* zinc blende AlN doped with 33.3% Ga on the cation sites, stress-free, Al32Ga16N48 SQS supercell, one configuration: HSE06 on r2SCAN+rVV10 geometries (remark: this method missed its lab check) calculated band gap (counting any defect levels) 4.51 eV